Compound & Symmetry & Theory & States at the Fermi level [per eV per atom] \\
\hline
BiDyRh & P-62m & r2SCAN & 0.50 \\
Nb7Au & P4/mmm & r2SCAN & 0.84 \\
Pd4Se2Te3 & C2/m & r2SCAN & 0.42 \\
FeIr9V2 & P4/mmm & r2SCAN & 0.64 \\